First-principles data

| crystal | space group | case | functional | surface energy [J/m2] |
|---|---|---|---|---|
| Mg₂NiSi | P6₃/mmc | (101̄0) facet, 7.1 Å slab | r2SCAN | 1.49 |